First-principles data

HSE06 hybrid DFT predicts that the (110) surface of ZnZrHfMg [P4mm] (4.4 Å thick film) has a calculated energy band gap of 0.0 eV. HSE06 hybrid DFT predicts that CuPtNb [P-6m2] has an electronic density of states near the Fermi level (within about 0.2 eV) of 0.515 states/eV per atom and an average electron speed at the Fermi level of 6.529 10⁵ m/s. r2SCAN meta-GGA predicts that Rh<sub>2</sub>Ta [Cmcm] has a ΔH<sub>f</sub> of -0.6 eV atom⁻¹. r2SCAN meta-GGA gives PdPtFe<sub>2</sub> [P2/m] an electronic density of states near the Fermi level (within about 0.4 eV) of 0.617 states/eV per atom, a spin polarization ratio near the Fermi energy of -59.55 % and a largest atomic spin magnetic moment of 3.290 μ_B. r2SCAN meta-GGA predicts that the (010) surface of Al<sub>4</sub>CuPdCa<sub>2</sub> [Amm2] (4.2 Å thick film) has an average nearest-neighbor distance ⟨d<sub>NN</sub>⟩ of 2.610 Å, a z<sub>max</sub> − z<sub>min</sub> of the slab's atomic positions of 2.608 Å and a closest atom–atom distance of 2.467 Å. DFT (PBEsol) gives the (100) surface of Mg2CdZnSe4 [I-42m] (5.9 Å film) an electron affinity (EA) of 4.9 eV. HSE06 hybrid DFT predicts that Ca2OsInO6 [P21/c] (remark: not the ground state) has a lattice parameter a of 5.474 Å, a lattice constant b of 5.675 Å and a c of 9.559 Å. r2SCAN+rVV10 gives In<sub>4</sub>Ni<sub>4</sub>Co<sub>4</sub>ZrHf<sub>3</sub> [P-43m] a magnetic moment of 0.5 Bohr magnetons per atom. DFT (PBEsol) gives the (11-20) surface of ZnLaPS [R-3m] (8.6 Å thick film) an electron affinity (EA) of 2.9 eV. DFT (PBEsol) predicts that CuFe<sub>4</sub>Hf<sub>5</sub> [P4/mmm] has an electronic density of states near the Fermi level (within about 0.2 eV) of 0.497 states/eV per atom, a Voigt–Reuss–Hill shear modulus of 76.97 GPa, a Hill Young's modulus E<sub>H</sub> of 201.5 GPa, a C11 of 323.3 GPa, a C12 of 101.7 GPa and a C13 of 109.8 GPa. DFT-LDA gives a two-dimensional structure of Ta<sub>2</sub>Se [P4/nmm] (N = 2 layers) a workfunction of 3.9 eV. vdW-DF2 predicts that LiKSe [P4/nmm] has a K<sub>0</sub> of 25 GPa.